DFT results

Calculations on monoclinic CsRb2Au3SbAs (space group No. 8) with r2SCAN0 yield a median of the energy distribution of optical transitions of 4.546 eV.

Calculations on a Sb-for-Sn substitution (Sb(Sn)) in monoclinic Nb5Sn (space group No. 12) (1 in 4) with vdW-DF2 yield a DOS within ~0.4 eV of EF of 0.942 states/eV per atom.

Calculations on orthorhombic Ba2LiAg3In2Ge2 (space group No. 25) with PBEsol yield a ΔHf of -0.3 eV atom⁻¹.

With SCAN+rVV10, we obtain for the (001) facet of tetragonal ZnAs2 (space group No. 96) (4.8 Å film) a VBM depth below vacuum of 5.1 eV.

Calculations on rhombohedral La3YNi14 (space group No. 160) with r2SCAN+rVV10 yield a DOS within ~0.4 eV of EF of 0.822 states/eV per atom, a spin polarization P close to the Fermi level of -34.23 % and a maximum local spin moment of 0.450 μ_B.

Calculations on the (100) facet of tetragonal Ni3Sb (space group No. 139) (9.2 Å film) with HSE06 yield a calculated energy band gap of 0.0 eV.

Calculations on rhombohedral Pt3Te2Se (space group No. 155) with mBEEF (remark: doubtful: the cell and its end members may not have kept one structure) yield a mixing energy relative to PtTe and PtSe in the P63/mmc structure of 2.415 meV per atom.

Calculations on monoclinic Hf3ZrNi4Ga2BiSb (space group No. 5) with PBEsol yield a hole effective mass (harmonic mean over directions) of 0.607 m₀ and a mixing energy relative to Hf3ZrNi4Ga2Sb2 and Hf3ZrNi4Ga2Bi2 in the C2 structure of 1.868 meV per atom.

Calculations on Bi substituting for Si (next to 3 C and 1 Ge) in SnSi3C2Ge2 (space group P3m1) (1 in 12) with r²SCAN yield a DOS within ~0.4 eV of EF of 0.104 states/eV per atom.

With PET-MAD-S 1.6 (machine-learned potential), we obtain for rhombohedral CuAg3In4Te8 (space group No. 160) a bulk elastic modulus of 38 GPa.

With MACE-MPA-0 (machine-learned potential), we obtain for the (001) facet of orthorhombic CaCrO3 (space group No. 62) (5.2 Å film) (remark: not the ground state) a surface formation energy of 0.8 J/m².

Calculations on Sc2Fe2CSn2 (space group C2/m) with PBEsol yield a longitudinal sound speed in the polycrystalline material of 4.997 km/s, an isotropic aggregate VS of 2.591 km/s and a θD from elastic constants of 342.2 K.

Calculations on tetragonal BaSr3Sb2O (space group No. 107) with SevenNet-l3i5 (machine-learned potential) yield an elastic stiffness c44 of 13.87 GPa, a νH of 0.295, a longitudinal sound speed in the polycrystalline material of 3.393 km/s, an isotropic aggregate VS of 1.830 km/s and a θD from elastic constants of 190.7 K.

Calculations on a 2D sheet of ZrCl with vdW-DF2 yield a DOS within ~0.4 eV of EF of 0.468 states/eV per atom.

Calculations on the (10-10) facet of hexagonal Sr2Au3Ga6 (space group No. 189) (13.6 Å film) with r2SCAN+rVV10 (remark: doubtful: it includes the strain energy of another functional's geometry) yield a surface formation energy of 1.0 J/m².

With PBEsol, we obtain for neutral interstitial H (H(i)) in tetragonal NiAuIn4 (space group No. 123) (24-atom cell) a DOS within ~0.4 eV of EF of 0.361 states/eV per atom.

Calculations on Cr substituting for Si in beta-Y2Si2O7 (space group C2/m) (10% Cr) with PBEsol yield a total magnetization of the cell of 2 μ_B and a maximum local spin moment of 1.517 μ_B.

Calculations on neutral interstitial O (O(i)) in trigonal CsLiZrF6 (space group No. 149) (27-atom cell, from the pure elements) with HSE06 (remark: doubtful: it includes the strain energy of another functional's geometry) yield a defect formation energy of 2.7 eV.

With HSE06, we obtain for a neutral Au vacancy in MnAu2Al (space group P63/mmc) (32-atom cell, from the pure elements) (remark: doubtful: it includes the strain energy of another functional's geometry) a defect formation energy of 1.6 eV.

Calculations on Hf3TiAu4 (space group Fmm2) with r²SCAN yield a ρ_calc of 15.21 g/cm3, an average distance between Ti and its 12 nearest neighbours of 2.987 Å and an average distance between Hf and its 12 nearest neighbours of 3.021 Å.

With r2SCAN+SOC, we obtain for a Hf-for-Zr substitution (Hf(Zr)) (8-fold site) in hexagonal Zr5Ir3 (space group No. 193) (1 in 20) a ΔE_sub of -0.1 eV.

Calculations on neutral Zr on the Hf site (Zr(Hf)) in orthorhombic HfZrTi2Si8 (space group No. 25) (48-atom cell) with PBEsol yield a DOS within ~0.4 eV of EF of 0.270 states/eV per atom.

With PBEsol, we obtain for a neutral P-site vacancy (V(P)) in triclinic Y6GeP2Se3 (space group No. 2) (36-atom cell) (remark: doubtful: it relaxed to a cell whose proportions differ from the given one's by over 8%) a DOS within ~0.4 eV of EF of 0.317 states/eV per atom.

With r2SCAN+SOC, we obtain for the (001) facet of tetragonal TiTaSb (space group No. 139) (21.4 Å film) a DOS within ~0.2 eV of EF of 0.700 states/eV per atom.